DFT results

[r2SCAN] Mn5NiRhPd (P4/mmm): formation energy = -0.3 eV/atom
[r2SCAN] Re6Co6Si (R-3m): formation energy = 0.0 eV/atom
[r²SCAN+rVV10] Cl7Mn2Mo (P1): volume = 23 Å³/atom
[r2SCAN] Sc5As3P (P4/nmm) (remark: the magnetic order is undecided): magnetic moment = 0.1 μB/atom